DFT results

Crystal & Symmetry & Method & Result \\
\hline
Ba2Ga2Sn3 & C2/m & DFT (r2SCAN) & modulus of the gallium nuclear quadrupole coupling e²Qq/h 25.9 MHz; frequency of the uppermost Ga NQR line 13.0 MHz \\
LaZnSnH & P4/nmm & DFT (r2SCAN) & modulus of the zinc nuclear quadrupole coupling e²Qq/h 8.05 MHz; frequency of the uppermost Zn NQR line 2.42 MHz; zz component of the Sn electric-field-gradient tensor in its principal axis system 4.35 ×10²¹ V/m²; EFG asymmetry parameter η at the Sn site 0.00; zz component of the H electric-field-gradient tensor in its principal axis system -0.12 ×10²¹ V/m²; EFG asymmetry parameter η at the H site 0.00 \\
TaCoPd & C2/m & DFT (r2SCAN) & modulus of the cobalt nuclear quadrupole coupling e²Qq/h 5.76 MHz; frequency of the uppermost Co NQR line 1.23 MHz; zz component of the Pd electric-field-gradient tensor in its principal axis system -3.60 ×10²¹ V/m²; EFG asymmetry parameter η at the Pd site 0.48; modulus of the palladium nuclear quadrupole coupling e²Qq/h 57.4 MHz; frequency of the uppermost Pd NQR line 16.5 MHz \\
Rb2CuCl7 & I4/mmm & r²SCAN+rVV10 & modulus of the copper nuclear quadrupole coupling e²Qq/h 60.5 MHz; frequency of the uppermost Cu NQR line 30.2 MHz \\
Pd14CuGa & Amm2 & DFT (r2SCAN) & modulus of the gallium nuclear quadrupole coupling e²Qq/h 10.8 MHz; frequency of the uppermost Ga NQR line 5.56 MHz \\
C24H18CuN8O2 & P-1 & r²SCAN+rVV10 & modulus of the oxygen nuclear quadrupole coupling e²Qq/h 11.1 MHz; frequency of the uppermost O NQR line 3.29 MHz \\
BaSc2As2 & I4/mmm & r²SCAN+rVV10 & modulus of the scandium nuclear quadrupole coupling e²Qq/h 10.0 MHz; frequency of the uppermost Sc NQR line 2.15 MHz; zz component of the As electric-field-gradient tensor in its principal axis system 3.11 ×10²¹ V/m²; EFG asymmetry parameter η at the As site 0.00; modulus of the arsenic nuclear quadrupole coupling e²Qq/h 23.4 MHz; frequency of the uppermost As NQR line 11.7 MHz \\
MgPt4CuGa2 & R-3m & DFT (r2SCAN) & modulus of the copper nuclear quadrupole coupling e²Qq/h 1.22 MHz; frequency of the uppermost Cu NQR line 0.609 MHz; zz component of the Ga electric-field-gradient tensor in its principal axis system 0.27 ×10²¹ V/m²; EFG asymmetry parameter η at the Ga site 0.00; modulus of the gallium nuclear quadrupole coupling e²Qq/h 1.10 MHz; frequency of the uppermost Ga NQR line 0.549 MHz \\